Calculations on the Ru3Co (10-10) surface (P6_3/mmc, hexagonal) (13.7 Å film) with DFT-r2SCAN (remark: doubtful) yield a magnetic moment of 0.3 μB/atom.
With DFT-r2SCAN, we obtain for Mg-site Lu in γ-Mg2SiO4 (1 in 8) (remark: doubtful: differences from other cells or methods may come from unequal k-meshes, smearings or other settings) a largest spin moment on one atom of 0.142 μB.
With r²SCAN+SOC, we obtain for Zn-site Al in RhPt2Zn4 (I4/mmm, tetragonal) (12.5% Al) a density of states within about 0.4 eV of the Fermi level of 0.278 states/eV per atom.
Calculations on Pd-site Ag (4-fold site) in CePd2Al2 (Cmme, orthorhombic) (1 in 12) with DFT-PBEsol yield a lattice constant a of 6.024 Å, a lattice constant b of 5.988 Å, a lattice constant c of 10.35 Å, a mean distance from the doped site to its 4 nearest neighbours of 2.558 Å and a change in volume per atom of 0.589 %.
Calculations on neutral antisite Cr on the Mo sublattice (next to 2 Cr, 8 Ir and 2 Mo) in Mo2CrIr5 (Amm2, orthorhombic) (32-atom cell) with DFT-r2SCAN yield a mean outward shift of the defect site's first shell of neighbours of -0.029 Å and a largest shift of a host atom of 0.038 Å.
With DFT-r2SCAN, we obtain for a neutral Se vacancy (site 1 of 3) in SrY4Se5 (R-3m, rhombohedral) (30-atom cell) a density of states within about 0.4 eV of the Fermi level of 0.431 states/eV per atom.
Calculations on Ir-site In in L12 VIr3 (1 in 24) with LDA (VWN) yield a density of states within about 0.4 eV of the Fermi level of 0.739 states/eV per atom.
With r²SCAN+rVV10, we obtain for the Sc2TiRu3Si3 (010) surface (Amm2, orthorhombic) (11.6 Å film) a work function of 3.9 eV.
With r²SCAN+SOC, we obtain for the BaThSb2 (11-20) surface (R-3m, rhombohedral) (11.5 Å film) (remark: doubtful: it includes the strain energy of another functional's geometry) a surface energy of 0.9 J/m2.
With vdW-DF2, we obtain for the (001) surface of Ca2RhF8 (C2/m) (4.2 Å film) a largest spin moment on one atom of 0.654 μB.
With DFT-r2SCAN, we obtain for LiFePb2O6 (R3, rhombohedral) a density of states within about 0.4 eV of the Fermi level of 0.246 states/eV per atom, a spin polarisation near the Fermi level of -62.32 % and a largest spin moment on one atom of 1.372 μB.
With SevenNet-0 (machine-learned potential), we obtain for F-site O in a sheet of CuF3 (1 in 24) a substitution energy of 2.4 eV.